Computed values

r²SCAN run on tetragonal HoPd2Si2 (holmium palladium silicide) (I4/mmm) finished: E_f = -1.0 eV/atom
r²SCAN run on tetragonal LaPdAs2 (lanthanum palladium arsenide) (P4/nmm) finished: E_f = -1.0 eV/atom
r²SCAN run on tetragonal intermetallic AgAu6In2 (P42/mnm) finished: E_f = -0.1 eV/atom
r²SCAN run on tetragonal intermetallic V2NiPd (P4/mmm) finished: E_f = -0.2 eV/atom
r²SCAN run on tetragonal intermetallic Ni3CuZn4 (I4/mmm) finished: E_f = -0.2 eV/atom
r2SCAN+U run on monoclinic AsClCoO2 (P21/m) finished: E_f = -1.2 eV/atom
r2SCAN+U run on orthorhombic Cu2NpRuO8 (copper neptunium ruthenium oxide) (Cmmm) finished: E_f = -1.6 eV/atom
r²SCAN run on trigonal AcNpTiO6 (actinium neptunium titanium oxide) (P312) finished: E_f = -3.4 eV/atom
r2SCAN+U run on BiCoOsO6 (P312) finished: E_f = -1.2 eV/atom
r²SCAN run on tetragonal intermetallic Ba2RhAuGa (P4/nmm) finished: E_f = -0.7 eV/atom
r²SCAN run on Sc4Mg3Hf (P4/mmm) finished: E_f = 0.0 eV/atom
r2SCAN+rVV10 run on rhombohedral InCrTe2 (indium chromium telluride) (R3m) finished: E_f = -0.4 eV/atom
r²SCAN run on tetragonal intermetallic Mg2CoGa8 (P4/mmm) finished: E_f = -0.1 eV/atom
r²SCAN run on LiGaSnO4 (Imma) finished: E_f = -2.0 eV/atom
r²SCAN run on MoPd5 (Cmmm) finished: E_f = -0.1 eV/atom
r2SCAN+rVV10 run on tetragonal TlPb2Br5 (thallium dilead pentabromide) (I4/mcm) finished: E_f = -1.0 eV/atom
r²SCAN run on monoclinic RhSnAs (rhodium tin arsenide) (P21/c) finished: E_f = -0.4 eV/atom
r2SCAN+rVV10 run on C8H17BrN2 (P21) finished: E_f = -0.2 eV/atom
r²SCAN run on tetragonal NaTlZn2F6 (sodium thallium zinc fluoride) (P4/mmm) finished: E_f = -2.5 eV/atom
r²SCAN run on orthorhombic intermetallic LiYSn (Pnma) finished: E_f = -0.8 eV/atom
r2SCAN+rVV10 run on triclinic Tl2BaTcI8 (thallium barium technetium iodide) (P-1) finished: E_f = -0.8 eV/atom
r²SCAN run on hexagonal intermetallic ScMg3Zr3 (P63/m) finished: E_f = 0.0 eV/atom
r²SCAN run on Y4Pt (I-42d) finished: E_f = -0.5 eV/atom
r²SCAN run on Cs2AcNp3O12 (C2/m) finished: E_f = -3.0 eV/atom